First-principles data

amorphous SiO₂ surface bearing 4.1 OH groups per nm², reaction O-H* + Ru(tmm)(CO)3 → O-Ru(CO)3(tmm·H)* (Ru(tmm)(CO)3 = tricarbonyl(trimethylenemethane)ruthenium) at a full inhibitor layer of butyltrihydroxysilane (bound by Si(nBu)(OH)3 + H* → SiC4H11O2* + H2O; 2.8 per nm²), 1.45 nm² supercell, gas pressure 10 Pa
functional: transition-state theory on rev-vdW-DF2//r²SCAN+rVV10
remark: not checked against measurements; from a constrained structure, not a true saddle; one patch of a glass that a learned potential made; the product can fall back, so it assumes a further step that takes 1 s; the slab has a lower form; the true top may be higher; with estimated vibrations
log10 of the net rate per site in s⁻¹ at 150 °C, ignoring competing reactions: -15.6
log10 of the net rate per site in s⁻¹ at 250 °C, ignoring competing reactions: -15.4
log10 of the net rate per site in s⁻¹ at 350 °C, ignoring competing reactions: -15.2